Calculated properties

zincblende GaAs (F-43m, no. 216), point defect Au_Ga, charge 0, spin 1, about C3v symmetry, nucleus: Ga with 4 As at 2.43 to 2.45 Å, 4.12 Å from the atom with the most spin, mean of 3 alike
functional: PBEsol on HSE06 geometries
remark: the ground state is unsure; sensitive to the k-mesh
spin density integrated over the atom's Voronoi cell: 0.004 electrons

wurtzite GaN, Mg_Ga-P_N, charge 0, spin 1/2, about C3v symmetry, nucleus: P with 3 Ga at 2.23 Å and 1 Mg at 2.49 Å, part of the defect and with the most spin
functional: PBEsol on HSE06 geometries
spin density integrated over the atom's Voronoi cell: 0.428 electrons

monoclinic ZrO2 (P2_1/c, no. 14), point defect Cr_Zr, charge -1, spin 3/2, about C1 symmetry, nucleus: Zr with 7 O at 2.05 to 2.31 Å, 3.3 Å from the atom with the most spin
functional: DD-PBE0 on HSE06 geometries
spin density integrated over the atom's Voronoi cell: 0.005 electrons

diamond cubic Si (Fd-3m, no. 227), Te_Si-V_Si, charge 0, spin 1, about C3v symmetry, nucleus: Si with 4 Si at 2.35 to 2.37 Å, 2.37 Å from the atom with the most spin, mean of 6 alike
functional: PBEsol on HSE06 geometries
remark: the ground state is unsure
spin density integrated over the atom's Voronoi cell: 0.046 electrons

HfO2 (Pca21), C on O's site next to C on O's site, charge +1, spin 1/2, on the O site with 4 Hf at a mean 2.18 Å and the O site with 4 Hf at a mean 2.18 Å, about C1 symmetry, nucleus: Hf with 6 O at 2.02 to 2.26 Å and 1 C at 2.43 Å, 2.43 Å from the atom with the most spin
functional: r2SCAN on HSE06 geometries
remark: the electron may be partly the host's own
spin density integrated over the atom's Voronoi cell: 0.007 electrons

rutile SnO2 (P4_2/mnm, no. 136), N_O-Zn_Sn, charge -2, spin 1/2, about C2v symmetry, nucleus: Sn with 6 O at 2.02 to 2.07 Å, 4.72 Å from the atom with the most spin
functional: DD-PBE0 on HSE06 geometries
spin density integrated over the atom's Voronoi cell: -0.001 electrons

diamond-cubic Ge (Fd-3m, no. 227), vanadium at an interstitial site, at the measured lattice, charge +1, spin 2, about Td symmetry, nucleus: Ge with 4 Ge at 2.45 Å, 4.71 Å from the atom with the most spin, mean of 12 alike
functional: r2SCAN on HSE06 geometries
remark: a mean over unlike nuclei or directions
spin density integrated over the atom's Voronoi cell: 0.004 electrons

ZB InP, point defect In_P, charge +3, spin 1/2, about Cs symmetry, nucleus: P with 4 In at 2.49 to 2.57 Å, 4.51 Å from the atom with the most spin, mean of 2 alike
functional: DD-PBE0 on HSE06 geometries
remark: this charge is never the stable one
spin density integrated over the atom's Voronoi cell: 0.048 electrons

4H-SiC (P6_3mc, no. 186), vanadium atom occupying a silicon lattice site complexed with a silicon vacancy, 4H polytype, charge -1, spin 1, on the hexagonal site of Si and the quasi-cubic site of Si, about Cs symmetry, nucleus: Si with 4 C at 1.83 to 1.90 Å, 3.7 Å from the atom with the most spin, mean of 2 alike
functional: DD-PBE0 on HSE06 geometries
spin density integrated over the atom's Voronoi cell: 0.004 electrons

rutile TiO2 (P4_2/mnm, no. 136), point defect Ni_Ti, charge +2, spin 1, about Cs symmetry, nucleus: Ti with 6 O at 1.81 to 2.20 Å, 2.2 Å from the atom with the most spin
functional: DD-PBE0 on HSE06 geometries
remark: a lower, rearranged state exists; the ground state is unsure
spin density integrated over the atom's Voronoi cell: -0.030 electrons

hexagonal La2O3 (P-3m1, no. 164), Y_La-V_O, charge -1, spin 1/2, on the O site with 6 La at a mean 2.73 Å, about C1 symmetry, nucleus: La with 7 O at 2.31 to 2.76 Å, 3.96 Å from the atom with the most spin
functional: HSE06
remark: this charge is never the stable one; the defect's images may have set the spin's place
spin density integrated over the atom's Voronoi cell: 0.005 electrons
N_d↑ − N_d↓ in the atom's PAW sphere: 0.003 electrons
f-projected spin magnetization within the atom's PAW sphere: 0.002 electrons

α-Al2O3 (R-3c), Ge on Al's site next to Ge on Al's site, charge +1, spin 1/2, about C3 symmetry, nucleus: Al with 6 O at 1.83 to 2.00 Å, 3.4 Å from the atom with the most spin, mean of 3 alike
functional: DD-PBE0 on HSE06 geometries
remark: this charge is never the stable one
spin density integrated over the atom's Voronoi cell: 0.002 electrons